Calculated properties

LDA run on La8As3PSe4 in R-3m, Br substituting for Se (site 1 of 2), 1 in 8 finished: density of states N(E) averaged over approximately EF ± 0.4 eV = 0.403 states/eV per atom
HSE06 run on AgAu6 in P4/mmm finished: density of states N(E) averaged over approximately EF ± 0.4 eV = 0.205 states/eV per atom
PBEsol run on Ni2Si3 in P63/mmc, V(Ni) (q = 0), 40-atom simulation cell finished: density of states N(E) averaged over approximately EF ± 0.4 eV = 0.289 states/eV per atom
HSE06 run on B2 nickel monoaluminide, Re(Ni), 1 in every 16 substituted finished: density of states N(E) averaged over approximately EF ± 0.4 eV = 0.327 states/eV per atom
TM run on Au4GeP10 in R3m, V(Au) (q = 0) (4-fold site), 30-atom simulation cell finished: density of states N(E) averaged over approximately EF ± 0.4 eV = 0.197 states/eV per atom
WC run on B2 MnNi, Zn(Mn), x_Zn = 25% finished: density of states N(E) averaged over approximately EF ± 0.4 eV = 0.735 states/eV per atom, spin polarisation in the vicinity of the Fermi level = -30.58 %, total spin moment ms of the cell = 12.95 μB, max. atomic spin moment ms = 3.319 μB
HSE06 run on Al4Ir3Pt in P4/mmm, V(Pt) (q = 0), 32-atom simulation cell finished: density of states N(E) averaged over approximately EF ± 0.4 eV = 0.148 states/eV per atom
LDA run on CaCo4La in F-43m, Sr(Ca), 1 in every 4 substituted finished: density of states N(E) averaged over approximately EF ± 0.4 eV = 1.425 states/eV per atom, spin polarisation in the vicinity of the Fermi level = -43.18 %, total spin moment ms of the cell = 8.312 μB, max. atomic spin moment ms = 0.614 μB